DFT results

Calculations on Ti2BAs (Cmcm) with PET-OMAD-S (machine-learned potential) yield a V/N of 13.3 Å³/atom.